TiMo2Pt [P42/mmc], neutral vacancy on the Mo sublattice (V_{Mo}), 32-atom cell / r2SCAN+SOC / DOS within ~0.4 eV of E_F 1.025 states/eV per atom
NbW3S6Te2 [Cm], neutral vacancy on the S sublattice (V_{S}) (site 2 of 6), 24-atom cell / MS0 / DOS within ~0.4 eV of E_F 0.311 states/eV per atom